Simulation summary

r2SCAN on HSE06 geometries run on baddeleyite (ZrO2), La_Zr-Nb_Zr, charge +1, spin 1/2, about C1 symmetry, nucleus: Zr with 7 O at 2.01 to 2.50 Å, 2.21 Å from the atom with the most spin (remark: a lower, rearranged state exists) finished: ⁹¹Zr quadrupole coupling constant C_Q = -54.1 MHz, Voronoi spin population of the atom = -0.014 electrons